Calculated properties

MgBe2(PO4)2 [P2_1/c] / r²SCAN / energy above the lowest-energy combination of other phases: -7 meV/atom